Computed values

clean (001) surface of C54-TiSi2, reaction SiMe3(NMe2) → C5H14NSi* + H* (by C-H scission; SiMe3(NMe2) = (dimethylamino)trimethylsilane), 1.57 nm² supercell by rev-vdW-DF2//r2SCAN+rVV10 (remark: r2SCAN+rVV10 missed its lab check on barriers; includes a rearrangement of the surface; the slab has a lower form) => ETS − EIS, with the adsorbed state as initial state (IS) 0.77 eV
the reaction Al(dmap)(CH3)* → Al(dmap)* + CH3* on Al/Ni-terminated NiAl(110), dmap: 1-dimethylamino-2-propoxide by r2SCAN+rVV10//rev-vdW-DF2 (remark: this method puts whole depositions too far uphill) => reaction energy E_rxn, non-interacting separate adsorbates 0.68 eV
electron-impact ion-pair formation from gas-phase YCl3(C2H4) giving YCl2(C2H4)⁺ and Cl⁻ by r2SCAN-D4//ωB97X-D3(BJ) (remark: not checked against measurements) => thermochemical threshold Eth(0 K) 7.79 eV
the gas-phase dissociation ZnCl(OMe)⁻ → ZnCl + OCH3⁻ by ωB97M-V//ωB97X-D3(BJ) (remark: not checked against measurements) => ΔE_diss(0 K) 2.74 eV
GaAs (gallium arsenide) (F-43m, cubic), As-site Ga in the core of the 30° As-core Shockley partial, Burgers vector 1/6⟨112⟩, line along ⟨110⟩, glide plane (111), core structure: glide set, with its core atoms paired along the line, one defect per 16.0 Å of line by DFT (r2SCAN) (remark: not checked against measurements) => +1/0 charge-state transition energy in the bulk crystal, away from the dislocation, referenced to the bulk valence band edge 0.05 eV, 0/-1 charge-state transition energy in the bulk crystal, away from the dislocation, referenced to the bulk valence band edge 0.21 eV, -1/-2 charge-state transition energy in the bulk crystal, away from the dislocation, referenced to the bulk valence band edge 0.52 eV
bare a-InGaZnO4, O atom (bonded to Ru) of intact adsorbed RuO4, adsorbed at a surface density of 0.86 × 10¹⁴ per cm² by PBEsol ΔSCF on r2SCAN+rVV10 geometries (remark: its lab check passed, but had no case like this; one small patch, and a learned potential made the glass; less sure, as electrons probably drifted into a level that the hole pulls down) => O 1s binding energy (referenced to the vacuum level of the adsorbate-free surface, calibrated to one measured line) 537.12 eV, O 1s relative binding energy (substrate line set to zero) 1.03 eV
layered hexagonal (held flat) Al0.83Sc0.17N with compensating vacancies on 2.08% of the cation sites and compensating vacancies on 2.08% of the N sites, stress-free, one quasi-random Al39Sc8N47 cell by r2SCAN+rVV10 => cell volume divided by the number of cation sites 20.64 Å3, lattice constant ratio (c/a) 1.266
an isolated pair of neutral S and Cu atoms, lowest electronic state found, head-on collision, by centre-of-mass energy by scalar-relativistic PBE0 (remark: not checked against measurements) => internuclear separation at closest approach for E = 1 eV 1.560 Å, internuclear separation at closest approach for E = 3 eV 1.489 Å, internuclear separation at closest approach for E = 10 eV 1.339 Å, internuclear separation at closest approach for E = 30 eV 1.136 Å, internuclear separation at closest approach for E = 100 eV 0.885 Å, internuclear separation at closest approach for E = 300 eV 0.687 Å
AlN (aluminum nitride), B-on-Al substitution, charge +1, spin 1/2, about Cs symmetry, nucleus: Al with 4 N at 1.86 to 1.88 Å, 1.88 Å from the atom with the most spin, mean of 2 alike by hybrid DFT (HSE06) (remark: the sign means little, as η is near 1) => ²⁷Al CQ -3.38 MHz, asymmetry parameter η 0.93
cleavage of the RhCl–Cl bond in gas-phase RhCl2 by PBE0-D3(BJ)//ωB97X-D3(BJ) (remark: not checked against measurements) => D_0 3.22 eV
pair of neutral Al and Ga atoms in vacuum, lowest-lying state found, classical elastic scattering, repulsive part of the interaction, vs. relative kinetic energy by scalar-relativistic LDA (remark: not checked against measurements) => cross section for momentum transfer at an energy of 100 eV 3.00 Å², cross section for momentum transfer at an energy of 300 eV 1.77 Å², cross section for momentum transfer at an energy of 1000 eV 0.879 Å², cross section for momentum transfer at an energy of 3000 eV 0.405 Å²
gas-phase reaction CH3C(CH2)NCH2 → CH2CNCH2 + CH3 by RPBE//PBE0-D3(BJ) (remark: not checked against measurements) => enthalpy of reaction at 298 K 307.3 kJ/mol
vapor-phase ligand metathesis of TiI4 with SiH(CH3)3 giving TiHI3 and SiI(CH3)3 by transition-state theory with Eckart tunneling on r2SCAN-D4//ωB97X-D3(BJ) (remark: not checked against measurements) => log10 of the high-pressure-limit rate constant (cm³ molecule⁻¹ s⁻¹) at 100 °C -28.3, log10 of the high-pressure-limit rate constant (cm³ molecule⁻¹ s⁻¹) at 200 °C -25.4, log10 of the high-pressure-limit rate constant (cm³ molecule⁻¹ s⁻¹) at 300 °C -23.5, log10 of the high-pressure-limit rate constant (cm³ molecule⁻¹ s⁻¹) at 400 °C -22.2
Cu(dmap)2 adsorbed on Al-terminated θ-CuAl2(001) precovered with 21.9 Cu per nm², 1.83 nm² cell, dmap: 1-dimethylamino-2-propoxide by rev-vdW-DF2 (remark: the surface itself rearranges; a bond is so stretched that an adsorbate may be little more than its pieces; the layer has a lower arrangement that the search missed; the layer is metastable) => shortest bond from adsorbate Cu to surface Cu 2.41 Å, minimum adsorbate–surface O–Cu distance 1.96 Å, minimum adsorbate–surface N–Cu distance 2.09 Å, maximum C-C bond length within the adsorbate 1.54 Å, longest C-O bond length in the adsorbate 1.43 Å, Cu-N bond length of the adsorbed species 2.09 Å
a-InGaZnO (In:Ga:Zn = 3:1:2), In atom (bonded to 5 O at 2.08 to 2.16 Å), undefected host, quenched structure no. 7 by LAK on r2SCAN geometries (remark: such values missed their lab check, which had only other elements; a learned potential made the glass) => nuclear quadrupole interaction constant C_Q(¹¹⁵In) 203 MHz
monoclinic (P21/c) HfO2 with Ca on 3.12% of the cation sites and compensating vacancies on 1.56% of the O sites, clamped to the polar phase's (001) plane at -1% biaxial strain, in its own lowest orientation, one quasi-random Hf31CaO63 cell by r2SCAN+rVV10 => average dynamical charge of Ca, Born (transverse) 2.56 e, average dynamical charge of Hf, Born (transverse) 5.11 e, average dynamical charge of O, Born (transverse) -2.56 e
clean (100)-oriented TiN surface, reaction MoCl5 → MoCl4* + Cl* at a full inhibitor layer of butyltrihydroxysilane (bound by Si(nBu)(OH)3 → SiC4H11O3* + ½ H2; 5.6 per nm²), less one molecule per cell,, 1.78 nm² supercell by rev-vdW-DF2//r2SCAN+rVV10 (remark: not checked against measurements; an unconfirmed saddle) => transition-state energy referenced to the reactants at infinite separation -0.57 eV, ΔETS, inhibited minus uninhibited surface, each at its best site 4.25 eV
dissociative electron attachment to gas-phase NbFCl yielding Cl⁻ and NbF by CCSD(T)//ωB97X-D3(BJ) (remark: not checked against measurements) => thermochemical threshold Eth(0 K) 1.67 eV
the reaction C2H6* → C2H5* + H* on Ni-terminated δ-Ni2Si(100) (axes b < a < c) by optB88-vdW//rev-vdW-DF2 (remark: not checked against measurements) => reaction energy E_rxn, non-interacting separate adsorbates 0.36 eV
vacant O site in amorphous In–Zn oxide (In:Zn = 5:1), simulation cell of 174 atoms, sample ID 5 by DD-PBE0 (remark: a learned potential made the glass; not checked against measurements; corrected for the glass's own relaxation) => percolation barrier for migration, referenced to the deepest site, charge +2 1.10 eV
Si3Ge (P-4m2) with Al on 0.694% of the Si sites (2.5×10²⁰ cm⁻³), ordered alloy, periodic array of neutral dopants, site beside 2 Si and 2 Ge, at the undoped r2SCAN lattice, site symmetry mm2, no spin-orbit coupling by LAK on r2SCAN geometries (remark: not checked against measurements; another form is close in energy, and other methods may prefer it) => rms hole–impurity matrix element times supercell volume at momentum transfer 0.40 Å⁻¹, 0.08 eV from the band edge 220 eV Å³
amorphous RuO2 film on Ru(0001) bearing 3.8 OH/nm² (model of the native oxide on Ru), reaction [C6H5N]H* + Hf(NMe2)4 → [C6H5N]Hf(NMe2)3* + HNMe2 (Hf(NMe2)4 = tetrakis(dimethylamido)hafnium) at a full inhibitor layer of aniline (bound by aniline + OH* → C6H6N* + H2O; 3.8 per nm²), less one molecule per cell,, A = 1.57 nm², P = 10 Pa by transition-state theory on rev-vdW-DF2//r2SCAN+rVV10 (remark: not checked against measurements; its electronic state is in doubt; one patch of a glass that a learned potential made; with estimated vibrations) => Arrhenius Ea of the reaction from the adsorbed state at 250 °C 1.06 eV, log10 of the first-order rate constant for reaction of the adsorbed species, in s⁻¹, at 250 °C -0.2, log10 of the reverse rate constant in s⁻¹ at 250 °C 2.2, log10 of the reaction probability at 250 °C -12.6
the gas-phase dissociative electron attachment e⁻ + GaCl2(OtBu) → GaCl2 + OtBu⁻ by r2SCAN-D4//ωB97X-D3(BJ) (remark: not checked against measurements) => thermochemical threshold Eth(0 K) 1.82 eV
Cl on S's site in free-standing monolayer GaS by r2SCAN+rVV10 (remark: a lower bound, as the guest's own compounds aren't counted; not checked against measurements) => energy of formation when neutral, gallium-rich, taking chlorine from Cl2 gas -0.30 eV, energy of formation when neutral, sulfur-rich, taking chlorine from Cl2 gas 1.16 eV